hydroxylated monoclinic HfO2(-111) (2.3 terminal OH and 2.3 bridging OH per nm²) with adsorbed ZrCl4 (coverage 0.76 per nm², intact) was studied in r²SCAN+rVV10 (remark: at best metastable, as a reacted form is lower in r2SCAN+rVV10; a bond of the surface opens), where its shortest bond length between an Cl atom of the adsorbate and an Hf atom of the surface equals 2.60 Å, its shortest bond length between an Zr atom of the adsorbate and an O atom of the surface equals 1.98 Å and its largest change in Zr-Cl bond length on adsorption equals 0.356 Å.
Within rev-vdW-DF2, CH3Cl* on Si-terminated HfSi(210) (cell axes b < c < a) is found to have a closest Cl(ads)–Hf(surf) contact of 2.67 Å, an internal C-H bond length of the adsorbate of 1.09 Å and an internal C-Cl bond length of the adsorbate of 1.82 Å.